r2SCAN+rVV10 predicts that hexagonal CdSe(10$\bar{1}$0) covered by Co$_{2}$B(110) has a shortest distance across the interface of 2.34 Å and an interface dipole (ID) of -0.20 eV.
r2SCAN+rVV10 predicts that LaYO$_{3}$(100) covered by SrTl(100) has a shortest distance across the interface of 2.51 Å and an interface dipole (ID) of 0.98 eV.